Calculated properties

Compound	Case	Functional	Remark	Mean initial-state ΔE_B(O 1s) relative to the same atoms with no defect [eV]
amorphous InGaZnO4 with a low mass density of 5.24 g cm⁻³	16 O atoms (those within 4 Å of the defect) at an O vacancy holding one H (charge -1; as H on metal; the missing O was bonded to 2 Ga and 1 Zn; nearest metals Zn at 1.5 Å, Ga at 1.7 Å, Ga at 2.1 Å, In at 3.3 Å and In at 3.8 Å)	r2SCAN	not checked against measurements; a learned potential made the glass; metals trap two of the electrons, and in HSE06 such forms are almost never as stable as charge +1; without the cell's charged background, about 0.2 eV higher per unit of positive charge	-0.20